{"compound": "In2SeS", "space_group": "P63mc", "system": "sheet, 3 layers", "method": "rVV10", "hole effective mass (harmonic mean over directions) [m_0]": 1.972}
{"compound": "TiSnSi8C10", "space_group": "Pm", "method": "GFN1-xTB (tight binding)", "hole effective mass (harmonic mean over directions) [m_0]": 1.205, "shear modulus (VRH average) [GPa]": 110.4, "Young's modulus (Voigt–Reuss–Hill average) [GPa]": 278.8, "highest Γ-point phonon frequency of the simulation cell [cm-1]": 858.5, "formation energy referenced to the R3m phases of SnSi4C5 and TiSi4C5 [meV per atom]": -11.78}